At the rSCAN level, Ti2NiAg (P4/mmm) shows a density of states within about 0.2 eV of the Fermi level of 1.229 states/eV per atom and a mean Fermi velocity of 2.828 10⁵ m/s.

According to GGA-PBEsol, Ta3Sn (Pm-3n) (-1.5% uniaxial strain along [111], other dimensions held) has a density of states within about 0.2 eV of the Fermi level of 1.148 states/eV per atom.

According to HSEsol, Y2AuPd (Fm-3m) has a density of states within about 0.2 eV of the Fermi level of 0.560 states/eV per atom and a mean Fermi velocity of 6.926 10⁵ m/s.

At the MS2 level, D019 lanthanum trialuminide (remark: doubtful) shows a density of states within about 0.2 eV of the Fermi level of 0.297 states/eV per atom.